Calculated properties

compound  symmetry  case  functional  static dielectric constant κ
Lu$_{2}$Si$_{2}$O$_{7}$  No. 12  -1.5% (100) biaxial strain  r²SCAN  8